DFT results

| formula | space group | case | theory | average volume per atom [Å^3/atom] |
|---|---|---|---|---|
| cubic Li3Cd intermetallic | Fm-3m | ε_[111] = -0.75%, uniaxial | PET-OMAD-S (machine-learned potential) | 17.6 |